Computed values

When a surface Mo atom (bonded to H and 10 Mo, and to 2 C of the adsorbate; 0.1 Å above the adsorbate-free surface's top heavy atom) beside reacted EtI (split into C2H5 (on Mo) and I (on Mo)) on bare Mo(110) (coverage 0.89 per nm²) is calculated with r2SCAN+rVV10 (remark: other products may be lower), the bonded Mo–H distance is 2.01 Å, the minimum bond distance r_min(Mo–Mo) is 2.73 Å, the maximum bond distance r_max(Mo–Mo) is 3.18 Å, the shortest Mo–C_ads bond distance is 2.36 Å and the longest Mo–C(ads) bond length is 2.51 Å.